| formula | space group | functional | remark | heat of formation [eV/atom] |
|---|---|---|---|---|
| CsNaK4I6 | C2/m | DFT-PBEsol | - | -1.59 |
| Ni<sub>6</sub>Ga<sub>4</sub>MgAl | I4/mmm | vdW-DF2 | doubtful: it includes the strain energy of another functional's geometry | -0.15 |
| MgCuPtAl | F-43m | hybrid DFT (HSE06) | doubtful: it includes the strain energy of another functional's geometry | -0.71 |
| Ag<sub>4</sub>LaY | F-43m | DFT (LDA) | - | -0.19 |
| ordered HfTe<sub>0.5</sub>Se<sub>0.5</sub> | Imma | rVV10 | - | -0.77 |
| TiNiIn | P-62m | DFT-PBEsol | - | -0.31 |
| ZrAu4Zn3 | P4/mmm | AM05 | - | -0.34 |
| Nb<sub>2</sub>SiSb<sub>3</sub> | P-4m2 | AM05 | doubtful: it includes the strain energy of another functional's geometry | -0.27 |